Task: estimate the r²SCAN+rVV10 result for Ge-substituted wurtzite Al<sub>0.75</sub>Sc<sub>0.25</sub>N (cation-site fraction 6.25%) with compensating cation vacancies (cation-site fraction 2.08%) (single-domain, fully relaxed Al<sub>32</sub>Sc<sub>12</sub>Ge<sub>3</sub>N<sub>48</sub> supercell, one special quasi-random structure).
Answer: piezoelectric tensor component e33 at fixed internal coordinates -0.51 C m⁻², ion-relaxation contribution to e33 2.67 C m⁻² and clamped-ion elastic modulus C33 394 GPa

Task: estimate the r²SCAN+rVV10 result for Hf<sub>0.5</sub>Zr<sub>0.5</sub>O<sub>2</sub> (Pca2₁) (Hf<sub>16</sub>Zr<sub>16</sub>O<sub>64</sub> SQS (one configuration), (101) film, in-plane strain -1% biaxial, single domain, long axis labelled 1, polarization axis labelled 3 with its sense taken from the fluorite parent).
Answer: piezoelectric tensor component e33 at fixed internal coordinates 0.65 C m⁻², ion-relaxation contribution to e33 -2.29 C m⁻² and clamped-ion elastic modulus C33 445 GPa

Q: What does r²SCAN+rVV10 give for Pca2₁ ZrO<sub>2</sub> with 6.25% Al on cation sites, compensated by vacancies on 1.56% of O sites (Zr<sub>30</sub>Al<sub>2</sub>O<sub>63</sub> SQS (one configuration), (001) film, in-plane strain +2% biaxial, single domain, long axis labelled 1, polarization axis labelled 3 with its sense taken from the fluorite parent) (remark: the polar phase is strongly distorted)?
A: The piezoelectric tensor component e33 at fixed internal coordinates is 0.50 C m⁻², the ion-relaxation contribution to e33 is -2.13 C m⁻² and the clamped-ion elastic modulus C33 is 410 GPa.

Q: What does r²SCAN+rVV10 give for polar orthorhombic (Pca21) Hf0.5Zr0.5O2 with Nb on 6.25% of the cation sites and N on 3.12% of the anion sites (stress-free, one quasi-random Hf15Zr15Nb2O62N2 cell, single domain, axis 1 the long one and 3 along the polarization as counted from fluorite)?
A: The piezoelectric tensor component e33 at fixed internal coordinates is 0.64 C m⁻², the ion-relaxation contribution to e33 is -2.17 C m⁻² and the clamped-ion elastic modulus C33 is 444 GPa.

Task: estimate the r²SCAN+rVV10 result for polar orthorhombic (Pca21) ZrO2 with Se on 6.25% of the anion sites (stress-free Zr<sub>32</sub>O<sub>60</sub>Se<sub>4</sub> cell, monodomain, 1 = long axis, 3 = polarization direction with fluorite as the nonpolar reference).
Answer: piezoelectric tensor component e33 at fixed internal coordinates 0.43 C m⁻², ion-relaxation contribution to e33 -2.44 C m⁻² and clamped-ion elastic modulus C33 373 GPa

Q: What does r²SCAN+rVV10 give for polar orthorhombic (Pca21) Hf0.75Zr0.25O2 with uncompensated vacancies on 4.69% of the O sites (stress-free, one quasi-random Hf24Zr8O61 cell, single domain, axis 1 the long one and 3 along the polarization as counted from fluorite)?
A: The piezoelectric tensor component e33 at fixed internal coordinates is 0.62 C m⁻², the ion-relaxation contribution to e33 is -2.38 C m⁻² and the clamped-ion elastic modulus C33 is 427 GPa.

Q: What does r²SCAN+rVV10 give for Pca2₁ Hf<sub>0.5</sub>Zr<sub>0.5</sub>O<sub>2</sub> with 6.25% Sc on cation sites, compensated by vacancies on 1.56% of O sites (Hf<sub>15</sub>Zr<sub>15</sub>Sc<sub>2</sub>O<sub>63</sub> SQS (one configuration), (111) film, in-plane strain +1% biaxial, single domain, long axis labelled 1, polarization axis labelled 3 with its sense taken from the fluorite parent)?
A: The piezoelectric tensor component e33 at fixed internal coordinates is 0.60 C m⁻², the ion-relaxation contribution to e33 is -1.76 C m⁻² and the clamped-ion elastic modulus C33 is 425 GPa.

Q: What does r²SCAN+rVV10 give for Y–Sc co-doped polar o-phase ZrO<sub>2</sub> (Pca2_1) with Y on 6.25% and Sc on 6.25% of cation sites, compensated by vacancies on 3.12% of O sites (σ = 0, Zr<sub>28</sub>Y<sub>2</sub>Sc<sub>2</sub>O<sub>62</sub> SQS (one configuration), monodomain, direction 1 = longest axis, direction 3 = +P defined from the fluorite structure) (remark: a more distorted form of the stress-free polar phase is lower)?
A: The piezoelectric tensor component e33 at fixed internal coordinates is 0.55 C m⁻², the ion-relaxation contribution to e33 is -1.61 C m⁻² and the clamped-ion elastic modulus C33 is 418 GPa.

Task: estimate the r²SCAN+rVV10 result for Pca2₁ HfO<sub>2</sub> with 3.12% Sr on cation sites, compensated by vacancies on 1.56% of O sites (Hf<sub>31</sub>SrO<sub>63</sub> SQS (one configuration), (111) film, in-plane strain 0% biaxial, single domain, long axis labelled 1, polarization axis labelled 3 with its sense taken from the fluorite parent).
Answer: piezoelectric tensor component e33 at fixed internal coordinates 0.58 C m⁻², ion-relaxation contribution to e33 -1.97 C m⁻² and clamped-ion elastic modulus C33 441 GPa

Q: What does r²SCAN+rVV10 give for polar orthorhombic (Pca21) HfO2 with Sc on 6.25% of the cation sites and compensating vacancies on 1.56% of the O sites ((001) film at -2% biaxial strain, one quasi-random Hf30Sc2O63 cell, single domain, axis 1 the long one and 3 along the polarization as counted from fluorite)?
A: The piezoelectric tensor component e33 at fixed internal coordinates is 0.63 C m⁻², the ion-relaxation contribution to e33 is -1.32 C m⁻² and the clamped-ion elastic modulus C33 is 468 GPa.

Task: estimate the r²SCAN+rVV10 result for Ca-Hf co-doped wurtzite GaN with 4.17% Ca and 4.17% Hf on the cation sites (single-domain, fully relaxed Ga<sub>44</sub>Ca<sub>2</sub>Hf<sub>2</sub>N<sub>48</sub> supercell, one special quasi-random structure).
Answer: piezoelectric tensor component e33 at fixed internal coordinates -0.86 C m⁻², ion-relaxation contribution to e33 1.86 C m⁻² and clamped-ion elastic modulus C33 431 GPa

Q: What does r²SCAN+rVV10 give for Ca-Si co-doped wurtzite GaN with 12.5% Ca and 12.5% Si on the cation sites (single-domain, fully relaxed Ga<sub>36</sub>Ca<sub>6</sub>Si<sub>6</sub>N<sub>48</sub> supercell, one special quasi-random structure)?
A: The piezoelectric tensor component e33 at fixed internal coordinates is -0.76 C m⁻², the ion-relaxation contribution to e33 is 1.63 C m⁻² and the clamped-ion elastic modulus C33 is 427 GPa.

Task: estimate the r²SCAN+rVV10 result for Y–Ti co-doped polar o-phase ZrO<sub>2</sub> (Pca2_1) with Y on 6.25% and Ti on 3.12% of cation sites, compensated by vacancies on 1.56% of O sites (σ = 0, Zr<sub>29</sub>Y<sub>2</sub>TiO<sub>63</sub> SQS (one configuration), monodomain, direction 1 = longest axis, direction 3 = +P defined from the fluorite structure) (remark: functionals disagree widely).
Answer: piezoelectric tensor component e33 at fixed internal coordinates 0.60 C m⁻² and ion-relaxation contribution to e33 -2.06 C m⁻²

Task: estimate the r²SCAN+rVV10 result for polar orthorhombic ZrO<sub>2</sub> (space group Pca2_1) with 3.12% of the cations replaced by Sr and 6.25% by Ta (σ = 0, Zr<sub>29</sub>Ta<sub>2</sub>SrO<sub>64</sub> SQS (one configuration), monodomain, direction 1 = longest axis, direction 3 = +P defined from the fluorite structure).
Answer: piezoelectric tensor component e33 at fixed internal coordinates 0.65 C m⁻², ion-relaxation contribution to e33 -2.32 C m⁻² and clamped-ion elastic modulus C33 420 GPa

Q: What does r²SCAN+rVV10 give for Ca-Zr co-doped wurtzite AlN with 16.7% Ca and 16.7% Zr on the cation sites ((0001) growth plane, -1% biaxial strain, one quasi-random Al<sub>32</sub>Ca<sub>8</sub>Zr<sub>8</sub>N<sub>48</sub> simulation cell, free of domain walls)?
A: The piezoelectric tensor component e33 at fixed internal coordinates is -0.59 C m⁻², the ion-relaxation contribution to e33 is 2.18 C m⁻² and the clamped-ion elastic modulus C33 is 377 GPa.

Q: What does r²SCAN+rVV10 give for La-substituted wurtzite Al<sub>0.67</sub>Sc<sub>0.33</sub>N (8.33% cation-site substitution) ((0001) growth plane, -2% biaxial strain, one quasi-random Al<sub>28</sub>Sc<sub>16</sub>La<sub>4</sub>N<sub>48</sub> simulation cell, free of domain walls)?
A: The piezoelectric tensor component e33 at fixed internal coordinates is -0.68 C m⁻², the ion-relaxation contribution to e33 is 2.62 C m⁻² and the clamped-ion elastic modulus C33 is 371 GPa.

Task: estimate the r²SCAN+rVV10 result for B-substituted wurtzite AlN (16.7% cation-site substitution) ((0001) growth plane, +2% biaxial strain, one quasi-random Al<sub>40</sub>B<sub>8</sub>N<sub>48</sub> simulation cell, free of domain walls).
Answer: piezoelectric tensor component e33 at fixed internal coordinates -0.36 C m⁻², ion-relaxation contribution to e33 2.19 C m⁻² and clamped-ion elastic modulus C33 481 GPa

Task: estimate the r²SCAN+rVV10 result for Hf<sub>0.5</sub>Zr<sub>0.5</sub>O<sub>2</sub> (Pca2₁) doped with Sn at 6.25% of the cation sublattice (σ = 0, Hf<sub>15</sub>Zr<sub>15</sub>Sn<sub>2</sub>O<sub>64</sub> SQS (one configuration), monodomain, direction 1 = longest axis, direction 3 = +P defined from the fluorite structure).
Answer: piezoelectric tensor component e33 at fixed internal coordinates 0.62 C m⁻², ion-relaxation contribution to e33 -2.42 C m⁻² and clamped-ion elastic modulus C33 438 GPa

Q: What does r²SCAN+rVV10 give for polar orthorhombic HfO<sub>2</sub> (space group Pca2_1) with 6.25% of the cations replaced by Si and 6.25% by Ce (σ = 0, Hf<sub>28</sub>Si<sub>2</sub>Ce<sub>2</sub>O<sub>64</sub> SQS (one configuration), monodomain, direction 1 = longest axis, direction 3 = +P defined from the fluorite structure)?
A: The piezoelectric tensor component e33 at fixed internal coordinates is 0.53 C m⁻², the ion-relaxation contribution to e33 is -2.60 C m⁻² and the clamped-ion elastic modulus C33 is 451 GPa.

Task: estimate the r²SCAN+rVV10 result for wurtzite GaN with Zn on 8.33% of the cation sites and Nb on 4.17% of the cation sites (stress-free, one quasi-random Ga42Zn4Nb2N48 cell, single domain).
Answer: piezoelectric tensor component e33 at fixed internal coordinates -0.92 C m⁻², ion-relaxation contribution to e33 1.79 C m⁻² and clamped-ion elastic modulus C33 446 GPa